Calculated properties

formula, symmetry, system, method, remark, result
Ir₃Cr, No. 221, -, optPBE-vdW, -, E_form -0.21 eV per atom
NiCoPt₆Fe₄, No. 123, superlattice period 1 + 1, EAM (force field), -, elastic constant C44 89.56 GPa; Poisson's ratio from the Hill-averaged bulk and shear moduli 0.377; longitudinal wave velocity of the polycrystalline aggregate 4.236 km s⁻¹; aggregate shear-wave velocity VS 1.883 km s⁻¹; Debye temperature derived from elastic moduli 270.4 K
TaMoV2C2, Pm, -, r2SCAN, -, volume per atom 12.0 Å3/atom
GeSb₂Se₄, -, "freestanding sheet, bilayer, 0° twist, Se over deeper-lying Se", LDA, "doubtful: the k-mesh, or the interpolation on it, may be too coarse", electron work function 5.75 eV
YZnAsO, P4/nmm, -, LDA+U, -, volume per atom 16.2 Å3/atom
PbSnPt₆, No. 166, superlattice period 2 + 2, PBEsol, -, E_form -0.24 eV per atom
PbSnCo₂Mn₂Zr₂, No. 115, superlattice period 1 + 1, PBEsol+SOC, not the ground state, "near-Fermi-level density of states (DOS, window half-width ≈ 0.4 eV) 1.132 states/eV per atom; maximum local spin moment 2.965 μB; highest atom-resolved orbital moment mL in absolute value 0.083 μB"
Pt₃TaMg₂, No. 123, -, PBEsol, -, volume per atom 15.6 Å3/atom
MgBaO₄, No. 5, -, MACE-MPA-0 (machine-learned potential), -, Debye temperature derived from elastic moduli 359.0 K
GaAlZnLaGe, No. 99, superlattice period 2 + 2, r2SCAN, -, "near-Fermi-level density of states (DOS, window half-width ≈ 0.4 eV) 0.414 states/eV per atom"
Ni₄LuYSb₂, No. 187, superlattice period 1 + 1, SCAN, -, "near-Fermi-level density of states (DOS, window half-width ≈ 0.4 eV) 0.584 states/eV per atom"
Pd₂MnSi, No. 63, -, r2SCAN, -, "near-Fermi-level density of states (DOS, window half-width ≈ 0.4 eV) 0.303 states/eV per atom; near-EF spin polarization -8.31 %; maximum local spin moment 4.038 μB"
Hg₂CuBS₄, No. 82, -, r2SCAN, -, lattice parameter a 5.499 Å; unit-cell edge length c 10.19 Å; calculated density 6.506 g/cm3; mean distance to the closest neighbouring atom 2.147 Å; average distance from S to the nearest atom 1.942 Å
BiY₂O₂, No. 139, -, LAK, doubtful, n(589 nm) 1.183; extinction coefficient at 589 nm 0.221
Cu₂C₂N₂SeS, No. 156, superlattice period 1 + 1, HSE06, -, calculated density 3.135 g/cm3; mean distance to the closest neighbouring atom 1.496 Å; lattice parameter a 4.001 Å; unit-cell edge length c 11.08 Å; average distance from S to the nearest atom 1.657 Å; average distance from Se to the nearest atom 1.818 Å
NbB₂, No. 166, -, HSE06, -, "near-Fermi-level density of states (DOS, window half-width ≈ 0.4 eV) 0.114 states/eV per atom"